DFT results

* rhombohedral Ni3Ga2S2 (R-3m, rhombohedral): DFT-r2SCAN density of electronic states at εF 0.48 per eV per atom
* Fe2PSe3 (Pm): DFT-r2SCAN density of electronic states at εF 0.084 per eV per atom
* tetragonal Sr5Al2Bi (I4/mcm, tetragonal): DFT-r2SCAN density of electronic states at εF 0.41 per eV per atom
* orthorhombic Ca2Pd4Sn3 (Cmce, orthorhombic): DFT-r2SCAN density of electronic states at εF 0.39 per eV per atom
* FeB-type ZrGe: DFT-r2SCAN density of electronic states at εF 0.17 per eV per atom
* tetragonal ZnIn4Ga (I422, tetragonal): DFT-r2SCAN density of electronic states at εF 0.41 per eV per atom
* LaW2Ge2C (P4/mmm): DFT-r2SCAN density of electronic states at εF 0.37 per eV per atom
* tetragonal Ag4PaF10 (I4/m, tetragonal): DFT-r2SCAN density of electronic states at εF 0.76 per eV per atom